scandium vanadium oxide ScVO<sub>4</sub> in P2/c, #13, (010) surface plane, 15.6 Å slab
functional: r2SCAN+rVV10
surface energy σ: 0.5 J/m2

magnesium mercury zinc sulfide Mg<sub>2</sub>HgZn<sub>2</sub>S<sub>5</sub> in Cm, #8, neutral vacancy on the sulfur sublattice (next to 3 Mg and 1 Zn), supercell size: 30 atoms, reference: pure elements
functional: SevenNet-l3i5 (machine-learned potential)
defect formation energy: 4.3 eV